* free-standing (001) slab of polar orthorhombic (Pca21) HfO2 with 6 cation layers, c-polar, 1×2 cell, 2 OH⁻ on the +P face and 2 H⁺ on the −P face, 1 Nb-for-Hf and 1 N-for-O per 52 Å² cell, dopants in the surface cation layer at the −P end: r2SCAN+rVV10 (remark: not checked against measurements) mean effective coordination number of Nb 3.9